Computed values

## ZB gallium arsenide, uniaxially strained by +0.8% along [110]
GFN1-xTB (tight binding) results
energy relative to the unstrained cell: 0.340 meV/atom
uniaxial stress, positive in tension: 0.592 GPa

## WMoTe₄, 2D sheet
revTPSS results
hole mass (harmonic mean over directions): 0.551 m_e